DFT results

At the DFT-r2SCAN level, NbPt (P4/nmm) (in the WPt lattice) shows an avg. NN distance r_NN of 2.744 Å and a Nb-site bond length averaged over the 12 nearest neighbours of 2.826 Å.
At the DFT-r2SCAN level, InAl3N2As2 (P3m1) (+2.4% shear strain between [1-100] and [11-20]) shows an avg. NN distance r_NN of 2.150 Å, a smallest first-neighbour distance of nitrogen of 1.877 Å and a distance from N to its farthest first-shell neighbor of 2.227 Å.
At the DFT-r2SCAN level, O₂Zr (Pca2₁) (sheared by +1.2% between the [001] and [010] axes) shows an avg. NN distance r_NN of 2.068 Å, a smallest first-neighbour distance of zirconium of 2.035 Å and a distance from Zr to its farthest first-shell neighbor of 2.275 Å.
According to DFT-PBEsol, CuP (Cmcm) (in the RuP lattice) has an avg. NN distance r_NN of 2.301 Å and a Cu-site bond length averaged over the 5 nearest neighbours of 2.398 Å.
At the DFT-r2SCAN level, BeSe (P42/mnm) (+2% uniaxial strain along [001], other dimensions held) shows an avg. NN distance r_NN of 2.240 Å, a smallest first-neighbour distance of selenium of 2.240 Å and a distance from Se to its farthest first-shell neighbor of 2.271 Å.
At the DFT-PBEsol level, PbSn₂Ta₉ (C2/m) (biaxial ε_∥ = -3.6%, (100) plane) (remark: doubtful) shows an avg. NN distance r_NN of 2.901 Å.
According to DFT-r2SCAN, Cu₃InMg₃ (R3̄m) (in the Mg₃Rh₃In lattice) has an avg. NN distance r_NN of 2.683 Å and a Cu-site bond length averaged over the 8 nearest neighbours of 2.691 Å.
At the DFT-r2SCAN level, HfNb₂Pt (P4₂/mmc) (in the TiNb₂Pt lattice) shows an avg. NN distance r_NN of 2.632 Å and a Hf-site bond length averaged over the 14 nearest neighbours of 2.981 Å.
At the DFT-r2SCAN level, beta-cristobalite O₂Si (I4̄2d) (+4.5% biaxial (100) strain at constant perpendicular cell length) shows an avg. NN distance r_NN of 1.615 Å, a smallest first-neighbour distance of silicon of 1.611 Å and a distance from Si to its farthest first-shell neighbor of 1.623 Å.
According to DFT-r2SCAN, AlCV₂ (R3̄m) (in the V₂CSn lattice) has an avg. NN distance r_NN of 2.266 Å and an Al-site bond length averaged over the 12 nearest neighbours of 3.004 Å.
According to DFT-r2SCAN, Hf₆NiSb₂ (P6̄2m) (in the Hf₆NiGa₂ lattice) has an avg. NN distance r_NN of 2.731 Å and a Sb-site bond length averaged over the 9 nearest neighbours of 2.919 Å.
At the DFT-r2SCAN level, LaNaO₄V (P4/nmm) (-2.25% axial strain along [001] at fixed cross-section) (remark: not the ground state) shows an avg. NN distance r_NN of 2.025 Å, a smallest first-neighbour distance of oxygen of 1.662 Å and a distance from O to its farthest first-shell neighbor of 2.836 Å.
At the DFT-HSE06 level, Ba₃Cl₂IP₃Sr₃ (Cm) (-3.6% biaxial (001) strain at constant perpendicular cell length) shows an avg. NN distance r_NN of 3.041 Å, a smallest first-neighbour distance of chlorine of 3.232 Å and a distance from Cl to its farthest first-shell neighbor of 3.445 Å.
At the DFT-r2SCAN level, GaRe₃ (Fm3̄m) (in the Mn₃Ga lattice) shows an avg. NN distance r_NN of 2.666 Å and a Re-site bond length averaged over the 8 nearest neighbours of 2.666 Å.
At the DFT-r2SCAN level, Sr2CaIn3Bi6 (C2/m) (+1.5% shear strain between [001] and [010]) shows an avg. NN distance r_NN of 3.384 Å, a smallest first-neighbour distance of strontium of 3.500 Å and a distance from Sr to its farthest first-shell neighbor of 3.620 Å.
According to DFT-PBEsol, Rb2NaRhF6 (Fm-3m) (on the lattice of K2NaRhF6) has an avg. NN distance r_NN of 2.191 Å and a Rb-site bond length averaged over the 12 nearest neighbours of 2.953 Å.
According to DFT-r2SCAN, AlIn₄N₂Sb₃ (R3m) (in the In₄AlN₂As₃ lattice) has an avg. NN distance r_NN of 2.277 Å and a Sb-site bond length averaged over the 4 nearest neighbours of 2.603 Å.
According to DFT-r2SCAN, Al2CO (I-42d) (+2% uniaxial strain along [100], other dimensions held) has an avg. NN distance r_NN of 1.932 Å, a smallest first-neighbour distance of aluminum of 1.918 Å and a distance from Al to its farthest first-shell neighbor of 1.982 Å.
According to r2SCAN+rVV10, SSe₃Sn₂ (P3̄m1) (in the Pt₂SSe₃ lattice) has an avg. NN distance r_NN of 2.596 Å and a Sn-site bond length averaged over the 6 nearest neighbours of 2.611 Å.
At the DFT-r2SCAN level, Ni2AuIn (P4/mmm) (on the lattice of Pd2AuIn) shows an avg. NN distance r_NN of 2.841 Å and a Ni-site bond length averaged over the 12 nearest neighbours of 2.871 Å.
At the DFT-r2SCAN level, AlGa₂In₃P₆ (P4̄m2) (in the In₃Ga₂AlAs₆ lattice) shows an avg. NN distance r_NN of 2.516 Å and a P-site bond length averaged over the 4 nearest neighbours of 2.551 Å.
At the DFT-r2SCAN level, Au₂MgTa (P4/mmm) (in the MgTaIr₂ lattice) shows an avg. NN distance r_NN of 2.708 Å and an Au-site bond length averaged over the 12 nearest neighbours of 2.828 Å.
According to DFT-r2SCAN, VIrO4 (Cmmm) (on the lattice of RuIrO4) has an avg. NN distance r_NN of 1.945 Å and a V-site bond length averaged over the 6 nearest neighbours of 1.958 Å.
According to DFT-HSE06, Cd3ZnSe4 (Amm2) (+1.2% shear strain between [010] and [100]) has an avg. NN distance r_NN of 2.567 Å, a smallest first-neighbour distance of selenium of 2.497 Å and a distance from Se to its farthest first-shell neighbor of 2.675 Å.